Relaxed structures from a DFT study of these cases:
- a 2-atom Pd cluster on bare ZrN(100)
- a single Pd adatom on bare ZrN(100)
- a 3-atom Pd cluster on bare ZrN(100)
- a 4-atom Pd cluster on bare ZrN(100)
- a 5-atom Pd cluster on bare ZrN(100)
- a 6-atom Pd cluster on bare ZrN(100)

They can include metastable forms and reference structures, such as a clean host or a free molecule. Learned potentials proposed many of the starting structures, and made any amorphous part.

A slab (N52PdZr52, net moment 0.5 μB), relaxed in r2SCAN+rVV10 with the first 52 atoms held:
105
Lattice="11.6696 0 0 0 11.6696 0 0 0 25.4" pbc="T T F"
N 0 0 2
Zr 2.244 0.449 2
N 4.488 0.898 2
Zr 6.732 1.346 2
N 8.977 1.795 2
Zr 11.221 2.244 2
N 1.795 2.693 2
Zr 4.04 3.142 2
N 6.284 3.591 2
Zr 8.528 4.04 2
N 10.772 4.488 2
Zr 1.346 4.937 2
N 3.591 5.386 2
Zr 5.835 5.835 2
N 8.079 6.284 2
Zr 10.323 6.732 2
N 0.898 7.181 2
Zr 3.142 7.63 2
N 5.386 8.079 2
Zr 7.63 8.528 2
N 9.874 8.977 2
Zr 0.449 9.425 2
N 2.693 9.874 2
Zr 4.937 10.323 2
N 7.181 10.772 2
Zr 9.425 11.221 2
Zr 0 0 4.289
N 2.244 0.449 4.289
Zr 4.488 0.898 4.289
N 6.732 1.346 4.289
Zr 8.977 1.795 4.289
N 11.221 2.244 4.289
Zr 1.795 2.693 4.289
N 4.04 3.142 4.289
Zr 6.284 3.591 4.289
N 8.528 4.04 4.289
Zr 10.772 4.488 4.289
N 1.346 4.937 4.289
Zr 3.591 5.386 4.289
N 5.835 5.835 4.289
Zr 8.079 6.284 4.289
N 10.323 6.732 4.289
Zr 0.898 7.181 4.289
N 3.142 7.63 4.289
Zr 5.386 8.079 4.289
N 7.63 8.528 4.289
Zr 9.874 8.977 4.289
N 0.449 9.425 4.289
Zr 2.693 9.874 4.289
N 4.937 10.323 4.289
Zr 7.181 10.772 4.289
N 9.425 11.221 4.289
Zr 4.04 3.141 6.537
N 0.004 0.002 6.607
Zr 2.247 0.454 6.58
Zr 6.728 1.349 6.58
N 8.973 1.795 6.606
Zr 11.22 2.244 6.578
Zr 8.529 4.039 6.578
N 10.775 4.489 6.606
Zr 1.351 4.934 6.58
N 3.591 5.382 6.65
Zr 5.832 5.831 6.581
N 8.076 6.281 6.606
Zr 10.322 6.732 6.582
N 0.9 7.178 6.606
Zr 3.142 7.631 6.578
N 5.386 8.076 6.606
Zr 7.63 8.529 6.582
N 9.874 8.977 6.603
Zr 0.449 9.424 6.582
N 2.693 9.878 6.606
Zr 4.937 10.322 6.578
N 7.179 10.775 6.607
Zr 9.426 11.221 6.582
N 4.488 0.902 6.652
N 1.8 2.693 6.651
N 6.279 3.591 6.651
N 4.04 3.146 8.695
Zr 4.491 0.876 8.849
Zr 8.983 1.792 8.777
Zr 1.774 2.691 8.847
Zr 6.304 3.593 8.845
Zr 10.765 4.491 8.777
Zr 3.589 5.406 8.843
Zr 8.08 6.289 8.778
Zr 0.892 7.183 8.778
Zr 5.389 8.085 8.777
Zr 9.874 8.976 8.778
Zr 2.69 9.867 8.777
Zr 7.187 10.771 8.778
Zr 11.668 11.663 8.778
N 2.24 0.442 8.891
N 6.739 1.342 8.892
N 11.231 2.245 8.925
N 8.518 4.038 8.925
N 1.341 4.941 8.894
N 5.838 5.841 8.895
N 10.324 6.734 8.926
N 3.143 7.621 8.925
N 7.632 8.527 8.926
N 0.447 9.426 8.926
N 4.936 10.334 8.925
N 9.425 11.219 8.926
Pd 4.037 3.118 10.771

A slab (N52PdZr52, net moment 0.5 μB), relaxed in r2SCAN+rVV10 with the first 52 atoms held:
105
Lattice="11.6696 0 0 0 11.6696 0 0 0 25.4" pbc="T T F"
N 0 0 2
Zr 2.244 0.449 2
N 4.488 0.898 2
Zr 6.732 1.346 2
N 8.977 1.795 2
Zr 11.221 2.244 2
N 1.795 2.693 2
Zr 4.04 3.142 2
N 6.284 3.591 2
Zr 8.528 4.04 2
N 10.772 4.488 2
Zr 1.346 4.937 2
N 3.591 5.386 2
Zr 5.835 5.835 2
N 8.079 6.284 2
Zr 10.323 6.732 2
N 0.898 7.181 2
Zr 3.142 7.63 2
N 5.386 8.079 2
Zr 7.63 8.528 2
N 9.874 8.977 2
Zr 0.449 9.425 2
N 2.693 9.874 2
Zr 4.937 10.323 2
N 7.181 10.772 2
Zr 9.425 11.221 2
Zr 0 0 4.289
N 2.244 0.449 4.289
Zr 4.488 0.898 4.289
N 6.732 1.346 4.289
Zr 8.977 1.795 4.289
N 11.221 2.244 4.289
Zr 1.795 2.693 4.289
N 4.04 3.142 4.289
Zr 6.284 3.591 4.289
N 8.528 4.04 4.289
Zr 10.772 4.488 4.289
N 1.346 4.937 4.289
Zr 3.591 5.386 4.289
N 5.835 5.835 4.289
Zr 8.079 6.284 4.289
N 10.323 6.732 4.289
Zr 0.898 7.181 4.289
N 3.142 7.63 4.289
Zr 5.386 8.079 4.289
N 7.63 8.528 4.289
Zr 9.874 8.977 4.289
N 0.449 9.425 4.289
Zr 2.693 9.874 4.289
N 4.937 10.323 4.289
Zr 7.181 10.772 4.289
N 9.425 11.221 4.289
Zr 3.139 7.632 6.541
Zr 2.244 0.45 6.578
N 4.489 0.895 6.605
Zr 6.732 1.349 6.582
N 8.977 1.795 6.603
Zr 11.222 2.244 6.582
N 1.795 2.696 6.605
Zr 4.039 3.139 6.579
N 6.281 3.594 6.605
Zr 8.529 4.04 6.582
N 10.775 4.49 6.606
Zr 1.349 4.942 6.58
N 3.591 5.391 6.65
Zr 5.833 5.837 6.583
N 8.077 6.284 6.604
Zr 10.321 6.733 6.578
N 5.381 8.079 6.65
Zr 7.632 8.527 6.578
N 9.879 8.977 6.606
Zr 0.455 9.421 6.578
Zr 4.933 10.32 6.581
N 7.177 10.77 6.606
Zr 9.424 11.22 6.582
N 0.002 11.665 6.608
N 0.901 7.181 6.655
N 2.693 9.871 6.655
N 3.151 7.624 8.695
Zr 11.661 0.003 8.779
Zr 4.492 0.906 8.777
Zr 8.976 1.796 8.778
Zr 1.792 2.686 8.776
Zr 6.291 3.589 8.778
Zr 10.77 4.481 8.779
Zr 3.594 5.362 8.841
Zr 8.085 6.28 8.777
Zr 5.41 8.082 8.842
Zr 9.865 8.98 8.777
Zr 7.184 10.779 8.778
N 2.245 0.436 8.924
N 6.734 1.346 8.927
N 11.218 2.245 8.927
N 4.038 3.152 8.928
N 8.527 4.038 8.927
N 1.342 4.931 8.892
N 5.839 5.832 8.897
N 10.336 6.734 8.924
Zr 0.875 7.178 8.852
N 7.62 8.528 8.927
N 0.441 9.43 8.885
Zr 2.69 9.898 8.853
N 4.94 10.33 8.892
N 9.426 11.224 8.927
Pd 3.088 7.668 10.771

A slab (N52PdZr52, net moment 0.5 μB), relaxed in RPBE with the first 52 atoms held:
105
Lattice="11.6696 0 0 0 11.6696 0 0 0 25.4" pbc="T T F"
N 0 0 2
Zr 2.244 0.449 2
N 4.488 0.898 2
Zr 6.732 1.346 2
N 8.977 1.795 2
Zr 11.221 2.244 2
N 1.795 2.693 2
Zr 4.04 3.142 2
N 6.284 3.591 2
Zr 8.528 4.04 2
N 10.772 4.488 2
Zr 1.346 4.937 2
N 3.591 5.386 2
Zr 5.835 5.835 2
N 8.079 6.284 2
Zr 10.323 6.732 2
N 0.898 7.181 2
Zr 3.142 7.63 2
N 5.386 8.079 2
Zr 7.63 8.528 2
N 9.874 8.977 2
Zr 0.449 9.425 2
N 2.693 9.874 2
Zr 4.937 10.323 2
N 7.181 10.772 2
Zr 9.425 11.221 2
Zr 0 0 4.289
N 2.244 0.449 4.289
Zr 4.488 0.898 4.289
N 6.732 1.346 4.289
Zr 8.977 1.795 4.289
N 11.221 2.244 4.289
Zr 1.795 2.693 4.289
N 4.04 3.142 4.289
Zr 6.284 3.591 4.289
N 8.528 4.04 4.289
Zr 10.772 4.488 4.289
N 1.346 4.937 4.289
Zr 3.591 5.386 4.289
N 5.835 5.835 4.289
Zr 8.079 6.284 4.289
N 10.323 6.732 4.289
Zr 0.898 7.181 4.289
N 3.142 7.63 4.289
Zr 5.386 8.079 4.289
N 7.63 8.528 4.289
Zr 9.874 8.977 4.289
N 0.449 9.425 4.289
Zr 2.693 9.874 4.289
N 4.937 10.323 4.289
Zr 7.181 10.772 4.289
N 9.425 11.221 4.289
Zr 2.244 0.448 6.618
N 4.488 0.896 6.635
Zr 6.732 1.348 6.622
N 8.977 1.795 6.634
Zr 11.221 2.244 6.622
N 1.795 2.695 6.635
Zr 4.039 3.142 6.619
N 6.282 3.594 6.636
Zr 8.529 4.04 6.622
N 10.775 4.49 6.637
Zr 1.349 4.942 6.622
Zr 5.832 5.837 6.623
N 8.077 6.284 6.635
Zr 10.323 6.733 6.619
Zr 3.14 7.631 6.582
Zr 7.63 8.527 6.619
N 9.877 8.977 6.636
Zr 0.454 9.422 6.621
Zr 4.933 10.319 6.622
N 7.178 10.771 6.637
Zr 9.424 11.22 6.622
N 0.001 11.666 6.638
N 3.59 5.391 6.68
N 0.903 7.182 6.686
N 5.38 8.079 6.681
N 2.693 9.869 6.686
Zr 11.662 0.003 8.836
Zr 4.492 0.905 8.834
Zr 8.976 1.796 8.835
Zr 1.792 2.686 8.833
Zr 6.29 3.589 8.836
Zr 10.77 4.481 8.836
Zr 8.085 6.281 8.834
N 3.149 7.625 8.794
Zr 9.866 8.98 8.833
Zr 7.183 10.779 8.835
Zr 3.594 5.366 8.9
Zr 0.877 7.178 8.912
Zr 5.406 8.081 8.9
Zr 2.691 9.895 8.912
N 2.244 0.44 9.007
N 6.734 1.346 9.006
N 11.218 2.245 9.007
N 4.039 3.149 9.008
N 8.527 4.038 9.007
N 1.341 4.928 8.972
N 5.843 5.83 8.977
N 10.332 6.734 9.007
N 7.623 8.528 9.008
N 0.437 9.432 8.967
N 4.942 10.333 8.972
N 9.426 11.223 9.006
Pd 3.096 7.661 10.921

A slab (N52PdZr52, net moment 0.6 μB), relaxed in PBEsol with the first 52 atoms held:
105
Lattice="11.6696 0 0 0 11.6696 0 0 0 25.4" pbc="T T F"
N 0 0 2
Zr 2.244 0.449 2
N 4.488 0.898 2
Zr 6.732 1.346 2
N 8.977 1.795 2
Zr 11.221 2.244 2
N 1.795 2.693 2
Zr 4.04 3.142 2
N 6.284 3.591 2
Zr 8.528 4.04 2
N 10.772 4.488 2
Zr 1.346 4.937 2
N 3.591 5.386 2
Zr 5.835 5.835 2
N 8.079 6.284 2
Zr 10.323 6.732 2
N 0.898 7.181 2
Zr 3.142 7.63 2
N 5.386 8.079 2
Zr 7.63 8.528 2
N 9.874 8.977 2
Zr 0.449 9.425 2
N 2.693 9.874 2
Zr 4.937 10.323 2
N 7.181 10.772 2
Zr 9.425 11.221 2
Zr 0 0 4.289
N 2.244 0.449 4.289
Zr 4.488 0.898 4.289
N 6.732 1.346 4.289
Zr 8.977 1.795 4.289
N 11.221 2.244 4.289
Zr 1.795 2.693 4.289
N 4.04 3.142 4.289
Zr 6.284 3.591 4.289
N 8.528 4.04 4.289
Zr 10.772 4.488 4.289
N 1.346 4.937 4.289
Zr 3.591 5.386 4.289
N 5.835 5.835 4.289
Zr 8.079 6.284 4.289
N 10.323 6.732 4.289
Zr 0.898 7.181 4.289
N 3.142 7.63 4.289
Zr 5.386 8.079 4.289
N 7.63 8.528 4.289
Zr 9.874 8.977 4.289
N 0.449 9.425 4.289
Zr 2.693 9.874 4.289
N 4.937 10.323 4.289
Zr 7.181 10.772 4.289
N 9.425 11.221 4.289
Zr 3.14 7.632 6.524
Zr 2.244 0.45 6.553
N 4.489 0.895 6.579
Zr 6.732 1.348 6.557
N 8.977 1.795 6.577
Zr 11.221 2.244 6.557
N 1.795 2.695 6.579
Zr 4.039 3.14 6.554
N 6.282 3.593 6.579
Zr 8.528 4.04 6.557
N 10.774 4.49 6.58
Zr 1.348 4.942 6.558
N 3.591 5.39 6.616
Zr 5.832 5.837 6.559
N 8.077 6.284 6.578
Zr 10.321 6.733 6.554
N 0.901 7.181 6.621
N 5.382 8.079 6.617
Zr 7.632 8.527 6.554
N 9.877 8.977 6.579
Zr 0.454 9.422 6.557
N 2.693 9.871 6.621
Zr 4.934 10.32 6.558
N 7.178 10.771 6.58
Zr 9.424 11.22 6.557
N 0.001 11.667 6.581
Zr 11.662 0.003 8.732
Zr 4.492 0.904 8.73
Zr 8.976 1.796 8.731
Zr 1.792 2.687 8.73
Zr 6.29 3.589 8.732
Zr 10.77 4.481 8.732
Zr 8.084 6.28 8.73
N 3.151 7.624 8.681
Zr 9.867 8.981 8.73
Zr 7.183 10.779 8.732
Zr 3.595 5.359 8.786
Zr 0.871 7.177 8.795
Zr 5.413 8.082 8.786
Zr 2.69 9.902 8.795
N 2.244 0.442 8.882
N 6.735 1.346 8.883
N 11.218 2.245 8.883
N 4.039 3.147 8.883
N 8.527 4.037 8.883
N 1.342 4.93 8.859
N 5.841 5.831 8.863
N 10.33 6.733 8.882
N 7.625 8.528 8.883
N 0.44 9.431 8.855
N 4.941 10.33 8.859
N 9.426 11.224 8.882
Pd 3.094 7.665 10.706

A slab (N52Pd2Zr52), relaxed in r2SCAN+rVV10 with the first 52 atoms held:
106
Lattice="11.6696 0 0 0 11.6696 0 0 0 25.4" pbc="T T F"
N 0 0 2
Zr 2.244 0.449 2
N 4.488 0.898 2
Zr 6.732 1.346 2
N 8.977 1.795 2
Zr 11.221 2.244 2
N 1.795 2.693 2
Zr 4.04 3.142 2
N 6.284 3.591 2
Zr 8.528 4.04 2
N 10.772 4.488 2
Zr 1.346 4.937 2
N 3.591 5.386 2
Zr 5.835 5.835 2
N 8.079 6.284 2
Zr 10.323 6.732 2
N 0.898 7.181 2
Zr 3.142 7.63 2
N 5.386 8.079 2
Zr 7.63 8.528 2
N 9.874 8.977 2
Zr 0.449 9.425 2
N 2.693 9.874 2
Zr 4.937 10.323 2
N 7.181 10.772 2
Zr 9.425 11.221 2
Zr 0 0 4.289
N 2.244 0.449 4.289
Zr 4.488 0.898 4.289
N 6.732 1.346 4.289
Zr 8.977 1.795 4.289
N 11.221 2.244 4.289
Zr 1.795 2.693 4.289
N 4.04 3.142 4.289
Zr 6.284 3.591 4.289
N 8.528 4.04 4.289
Zr 10.772 4.488 4.289
N 1.346 4.937 4.289
Zr 3.591 5.386 4.289
N 5.835 5.835 4.289
Zr 8.079 6.284 4.289
N 10.323 6.732 4.289
Zr 0.898 7.181 4.289
N 3.142 7.63 4.289
Zr 5.386 8.079 4.289
N 7.63 8.528 4.289
Zr 9.874 8.977 4.289
N 0.449 9.425 4.289
Zr 2.693 9.874 4.289
N 4.937 10.323 4.289
Zr 7.181 10.772 4.289
N 9.425 11.221 4.289
N 0 0 6.608
Zr 2.249 0.447 6.572
Zr 6.722 1.328 6.56
N 8.97 1.796 6.639
Zr 11.223 2.244 6.576
N 1.799 2.691 6.606
Zr 4.043 3.138 6.573
N 6.286 3.585 6.639
Zr 8.529 4.045 6.578
N 10.77 4.486 6.602
Zr 1.344 4.937 6.582
N 3.593 5.382 6.607
Zr 5.835 5.835 6.57
N 8.077 6.288 6.606
Zr 10.326 6.733 6.582
N 0.9 7.184 6.603
Zr 3.14 7.624 6.578
N 5.384 8.085 6.639
Zr 7.626 8.532 6.573
N 9.871 8.979 6.606
Zr 0.446 9.425 6.576
N 2.699 9.874 6.639
Zr 4.947 10.341 6.56
Zr 9.42 11.223 6.572
N 4.487 0.898 6.684
N 7.182 10.772 6.684
N 6.774 1.412 8.731
N 4.895 10.257 8.731
Zr -0.001 0 8.774
Zr 9 1.815 8.821
Zr 1.778 2.7 8.777
Zr 6.294 3.62 8.819
Zr 10.776 4.497 8.778
Zr 3.582 5.379 8.776
Zr 8.088 6.29 8.776
Zr 0.893 7.173 8.778
Zr 5.375 8.05 8.818
Zr 9.892 8.97 8.777
Zr 2.671 9.855 8.82
N 2.251 0.453 8.896
Zr 4.447 0.928 8.919
N 11.22 2.246 8.929
N 4.036 3.131 8.896
N 8.533 4.045 8.907
N 1.347 4.939 8.931
N 5.835 5.835 8.926
N 10.323 6.731 8.931
N 3.137 7.626 8.908
N 7.633 8.539 8.897
N 0.45 9.423 8.929
Zr 7.223 10.741 8.919
N 9.419 11.216 8.896
Pd 6.58 1.109 10.797
Pd 5.092 10.566 10.797

A slab (N52Pd2Zr52), relaxed in r2SCAN+rVV10 with the first 52 atoms held:
106
Lattice="11.6696 0 0 0 11.6696 0 0 0 25.4" pbc="T T F"
N 0 0 2
Zr 2.244 0.449 2
N 4.488 0.898 2
Zr 6.732 1.346 2
N 8.977 1.795 2
Zr 11.221 2.244 2
N 1.795 2.693 2
Zr 4.04 3.142 2
N 6.284 3.591 2
Zr 8.528 4.04 2
N 10.772 4.488 2
Zr 1.346 4.937 2
N 3.591 5.386 2
Zr 5.835 5.835 2
N 8.079 6.284 2
Zr 10.323 6.732 2
N 0.898 7.181 2
Zr 3.142 7.63 2
N 5.386 8.079 2
Zr 7.63 8.528 2
N 9.874 8.977 2
Zr 0.449 9.425 2
N 2.693 9.874 2
Zr 4.937 10.323 2
N 7.181 10.772 2
Zr 9.425 11.221 2
Zr 0 0 4.289
N 2.244 0.449 4.289
Zr 4.488 0.898 4.289
N 6.732 1.346 4.289
Zr 8.977 1.795 4.289
N 11.221 2.244 4.289
Zr 1.795 2.693 4.289
N 4.04 3.142 4.289
Zr 6.284 3.591 4.289
N 8.528 4.04 4.289
Zr 10.772 4.488 4.289
N 1.346 4.937 4.289
Zr 3.591 5.386 4.289
N 5.835 5.835 4.289
Zr 8.079 6.284 4.289
N 10.323 6.732 4.289
Zr 0.898 7.181 4.289
N 3.142 7.63 4.289
Zr 5.386 8.079 4.289
N 7.63 8.528 4.289
Zr 9.874 8.977 4.289
N 0.449 9.425 4.289
Zr 2.693 9.874 4.289
N 4.937 10.323 4.289
Zr 7.181 10.772 4.289
N 9.425 11.221 4.289
Zr 2.241 0.449 6.582
N 4.491 0.893 6.606
Zr 6.732 1.347 6.57
N 8.975 1.799 6.606
Zr 11.224 2.244 6.582
N 1.797 2.695 6.601
Zr 4.038 3.136 6.578
N 6.281 3.597 6.639
Zr 8.524 4.043 6.573
N 10.768 4.49 6.605
Zr 1.344 4.937 6.576
N 3.597 5.386 6.638
Zr 5.846 5.854 6.562
Zr 10.317 6.734 6.571
N 0.897 7.181 6.608
Zr 3.147 7.628 6.572
Zr 7.62 8.509 6.561
N 9.868 8.977 6.64
Zr 0.452 9.425 6.576
N 2.697 9.872 6.605
Zr 4.941 10.319 6.573
N 7.183 10.766 6.639
Zr 9.427 11.226 6.577
N 11.667 11.667 6.601
N 8.08 6.283 6.683
N 5.384 8.079 6.683
N 5.791 5.769 8.732
N 7.671 8.595 8.73
Zr 0.005 0.009 8.777
Zr 4.478 0.891 8.776
Zr 8.986 1.803 8.775
Zr 1.79 2.684 8.778
Zr 6.273 3.561 8.818
Zr 10.79 4.48 8.777
Zr 3.568 5.366 8.819
Zr 0.897 7.181 8.774
Zr 9.897 8.997 8.821
Zr 2.675 9.882 8.777
Zr 7.191 10.802 8.818
N 2.244 0.451 8.931
N 6.732 1.347 8.926
N 11.221 2.242 8.931
N 4.034 3.138 8.908
N 8.531 4.05 8.897
N 1.347 4.935 8.929
Zr 8.122 6.252 8.92
N 10.316 6.728 8.893
N 3.149 7.634 8.896
Zr 5.343 8.111 8.919
N 0.447 9.428 8.929
N 4.934 10.312 8.897
N 9.431 11.225 8.905
Pd 5.997 6.078 10.796
Pd 7.482 8.291 10.796

A slab (N52Pd2Zr52), relaxed in r2SCAN+rVV10 with the first 52 atoms held:
106
Lattice="11.6696 0 0 0 11.6696 0 0 0 25.4" pbc="T T F"
N 0 0 2
Zr 2.244 0.449 2
N 4.488 0.898 2
Zr 6.732 1.346 2
N 8.977 1.795 2
Zr 11.221 2.244 2
N 1.795 2.693 2
Zr 4.04 3.142 2
N 6.284 3.591 2
Zr 8.528 4.04 2
N 10.772 4.488 2
Zr 1.346 4.937 2
N 3.591 5.386 2
Zr 5.835 5.835 2
N 8.079 6.284 2
Zr 10.323 6.732 2
N 0.898 7.181 2
Zr 3.142 7.63 2
N 5.386 8.079 2
Zr 7.63 8.528 2
N 9.874 8.977 2
Zr 0.449 9.425 2
N 2.693 9.874 2
Zr 4.937 10.323 2
N 7.181 10.772 2
Zr 9.425 11.221 2
Zr 0 0 4.289
N 2.244 0.449 4.289
Zr 4.488 0.898 4.289
N 6.732 1.346 4.289
Zr 8.977 1.795 4.289
N 11.221 2.244 4.289
Zr 1.795 2.693 4.289
N 4.04 3.142 4.289
Zr 6.284 3.591 4.289
N 8.528 4.04 4.289
Zr 10.772 4.488 4.289
N 1.346 4.937 4.289
Zr 3.591 5.386 4.289
N 5.835 5.835 4.289
Zr 8.079 6.284 4.289
N 10.323 6.732 4.289
Zr 0.898 7.181 4.289
N 3.142 7.63 4.289
Zr 5.386 8.079 4.289
N 7.63 8.528 4.289
Zr 9.874 8.977 4.289
N 0.449 9.425 4.289
Zr 2.693 9.874 4.289
N 4.937 10.323 4.289
Zr 7.181 10.772 4.289
N 9.425 11.221 4.289
N 0 0 6.607
Zr 2.244 0.445 6.576
N 4.486 0.9 6.601
Zr 6.733 1.343 6.582
N 8.978 1.8 6.605
Zr 11.223 2.249 6.572
N 1.796 2.699 6.638
Zr 4.046 3.14 6.578
N 6.288 3.593 6.606
Zr 8.532 4.044 6.573
Zr 1.327 4.948 6.559
N 3.584 5.383 6.639
Zr 5.835 5.835 6.57
N 8.085 6.286 6.639
Zr 10.342 6.722 6.561
Zr 3.138 7.626 6.573
N 5.382 8.077 6.606
Zr 7.624 8.529 6.578
N 9.874 8.971 6.64
Zr 0.447 9.42 6.572
N 2.691 9.87 6.605
Zr 4.936 10.327 6.582
N 7.184 10.769 6.602
Zr 9.426 11.225 6.577
N 10.772 4.486 6.683
N 0.898 7.183 6.683
N 1.41 4.894 8.73
N 10.256 6.775 8.73
Zr 0 0.002 8.774
Zr 4.497 0.893 8.778
Zr 8.969 1.777 8.776
Zr 1.816 2.67 8.818
Zr 6.289 3.581 8.775
Zr 3.621 5.375 8.819
Zr 8.05 6.293 8.817
Zr 5.379 8.088 8.775
Zr 9.855 9 8.82
Zr 2.7 9.893 8.776
Zr 7.173 10.777 8.777
N 2.247 0.45 8.929
N 6.73 1.347 8.931
N 11.217 2.253 8.897
N 4.045 3.136 8.907
N 8.539 4.037 8.895
Zr 10.744 4.445 8.919
N 5.835 5.835 8.926
Zr 0.93 7.222 8.921
N 3.131 7.634 8.897
N 7.626 8.533 8.904
N 0.453 9.418 8.894
N 4.939 10.323 8.931
N 9.423 11.219 8.93
Pd 1.118 5.096 10.796
Pd 10.572 6.575 10.796

A slab (N52Pd2Zr52), relaxed in RPBE with the first 52 atoms held:
106
Lattice="11.6696 0 0 0 11.6696 0 0 0 25.4" pbc="T T F"
N 0 0 2
Zr 2.244 0.449 2
N 4.488 0.898 2
Zr 6.732 1.346 2
N 8.977 1.795 2
Zr 11.221 2.244 2
N 1.795 2.693 2
Zr 4.04 3.142 2
N 6.284 3.591 2
Zr 8.528 4.04 2
N 10.772 4.488 2
Zr 1.346 4.937 2
N 3.591 5.386 2
Zr 5.835 5.835 2
N 8.079 6.284 2
Zr 10.323 6.732 2
N 0.898 7.181 2
Zr 3.142 7.63 2
N 5.386 8.079 2
Zr 7.63 8.528 2
N 9.874 8.977 2
Zr 0.449 9.425 2
N 2.693 9.874 2
Zr 4.937 10.323 2
N 7.181 10.772 2
Zr 9.425 11.221 2
Zr 0 0 4.289
N 2.244 0.449 4.289
Zr 4.488 0.898 4.289
N 6.732 1.346 4.289
Zr 8.977 1.795 4.289
N 11.221 2.244 4.289
Zr 1.795 2.693 4.289
N 4.04 3.142 4.289
Zr 6.284 3.591 4.289
N 8.528 4.04 4.289
Zr 10.772 4.488 4.289
N 1.346 4.937 4.289
Zr 3.591 5.386 4.289
N 5.835 5.835 4.289
Zr 8.079 6.284 4.289
N 10.323 6.732 4.289
Zr 0.898 7.181 4.289
N 3.142 7.63 4.289
Zr 5.386 8.079 4.289
N 7.63 8.528 4.289
Zr 9.874 8.977 4.289
N 0.449 9.425 4.289
Zr 2.693 9.874 4.289
N 4.937 10.323 4.289
Zr 7.181 10.772 4.289
N 9.425 11.221 4.289
Zr 2.243 0.448 6.621
N 4.49 0.895 6.635
Zr 6.732 1.347 6.611
N 8.975 1.799 6.635
Zr 11.223 2.245 6.621
N 1.797 2.694 6.633
Zr 4.039 3.138 6.62
Zr 8.526 4.044 6.615
N 10.77 4.49 6.635
Zr 1.345 4.937 6.617
Zr 5.843 5.85 6.598
Zr 10.317 6.733 6.614
N 0.898 7.181 6.636
Zr 3.148 7.629 6.614
Zr 7.622 8.513 6.599
Zr 0.451 9.425 6.617
N 2.696 9.872 6.635
Zr 4.939 10.318 6.615
Zr 9.426 11.224 6.62
N 11.668 11.668 6.633
N 6.283 3.598 6.667
N 3.598 5.387 6.668
N 8.078 6.285 6.717
N 5.388 8.077 6.717
N 9.867 8.976 6.669
N 7.182 10.764 6.669
Zr 0.003 0.007 8.835
Zr 4.48 0.894 8.832
Zr 8.985 1.8 8.832
Zr 1.792 2.687 8.835
Zr 10.787 4.482 8.833
N 5.804 5.785 8.81
Zr 0.898 7.181 8.829
N 7.662 8.577 8.813
Zr 2.678 9.881 8.833
Zr 6.276 3.563 8.872
Zr 3.569 5.369 8.875
Zr 9.898 8.994 8.878
Zr 7.189 10.8 8.875
N 2.244 0.451 9.008
N 6.732 1.346 9.009
N 11.221 2.242 9.008
N 4.034 3.136 8.989
N 8.532 4.047 8.978
N 1.347 4.936 9.01
Zr 8.111 6.259 8.984
N 10.321 6.727 8.976
N 3.146 7.636 8.977
Zr 5.353 8.102 8.984
N 0.448 9.427 9.01
N 4.933 10.317 8.978
N 9.431 11.227 8.988
Pd 7.507 8.332 10.947
Pd 5.978 6.063 10.95

A slab (N52Pd2Zr52), relaxed in PBEsol with the first 52 atoms held:
106
Lattice="11.6696 0 0 0 11.6696 0 0 0 25.4" pbc="T T F"
N 0 0 2
Zr 2.244 0.449 2
N 4.488 0.898 2
Zr 6.732 1.346 2
N 8.977 1.795 2
Zr 11.221 2.244 2
N 1.795 2.693 2
Zr 4.04 3.142 2
N 6.284 3.591 2
Zr 8.528 4.04 2
N 10.772 4.488 2
Zr 1.346 4.937 2
N 3.591 5.386 2
Zr 5.835 5.835 2
N 8.079 6.284 2
Zr 10.323 6.732 2
N 0.898 7.181 2
Zr 3.142 7.63 2
N 5.386 8.079 2
Zr 7.63 8.528 2
N 9.874 8.977 2
Zr 0.449 9.425 2
N 2.693 9.874 2
Zr 4.937 10.323 2
N 7.181 10.772 2
Zr 9.425 11.221 2
Zr 0 0 4.289
N 2.244 0.449 4.289
Zr 4.488 0.898 4.289
N 6.732 1.346 4.289
Zr 8.977 1.795 4.289
N 11.221 2.244 4.289
Zr 1.795 2.693 4.289
N 4.04 3.142 4.289
Zr 6.284 3.591 4.289
N 8.528 4.04 4.289
Zr 10.772 4.488 4.289
N 1.346 4.937 4.289
Zr 3.591 5.386 4.289
N 5.835 5.835 4.289
Zr 8.079 6.284 4.289
N 10.323 6.732 4.289
Zr 0.898 7.181 4.289
N 3.142 7.63 4.289
Zr 5.386 8.079 4.289
N 7.63 8.528 4.289
Zr 9.874 8.977 4.289
N 0.449 9.425 4.289
Zr 2.693 9.874 4.289
N 4.937 10.323 4.289
Zr 7.181 10.772 4.289
N 9.425 11.221 4.289
Zr 6.732 1.347 6.548
Zr 5.843 5.851 6.546
Zr 10.32 6.734 6.55
Zr 3.145 7.628 6.55
Zr 7.622 8.512 6.546
Zr 2.241 0.45 6.555
N 4.489 0.895 6.577
N 8.976 1.798 6.577
Zr 11.224 2.243 6.555
N 1.797 2.694 6.576
Zr 4.038 3.137 6.555
N 6.282 3.596 6.606
Zr 8.524 4.041 6.55
N 10.771 4.489 6.577
Zr 1.345 4.936 6.551
N 3.596 5.386 6.606
N 8.081 6.283 6.647
N 0.898 7.181 6.577
N 5.384 8.08 6.647
N 9.869 8.977 6.606
Zr 0.451 9.426 6.551
N 2.694 9.874 6.577
Zr 4.94 10.321 6.55
N 7.183 10.767 6.605
Zr 9.427 11.226 6.554
N 11.668 11.668 6.576
Zr 0.004 0.008 8.73
Zr 4.479 0.891 8.728
Zr 8.986 1.802 8.728
Zr 1.791 2.685 8.73
Zr 10.79 4.48 8.728
N 5.787 5.763 8.706
Zr 0.898 7.181 8.726
N 7.677 8.601 8.706
Zr 2.675 9.882 8.729
Zr 6.273 3.557 8.767
Zr 3.564 5.365 8.769
Zr 9.901 8.998 8.769
Zr 7.191 10.805 8.767
N 2.243 0.452 8.884
N 6.732 1.347 8.885
N 11.222 2.24 8.884
N 4.031 3.134 8.867
N 8.535 4.045 8.86
N 1.345 4.933 8.885
Zr 8.134 6.245 8.852
N 10.322 6.726 8.858
N 3.143 7.637 8.858
Zr 5.332 8.119 8.851
N 0.45 9.43 8.885
N 4.93 10.318 8.86
N 9.434 11.228 8.867
Pd 5.995 6.08 10.716
Pd 7.473 8.28 10.719
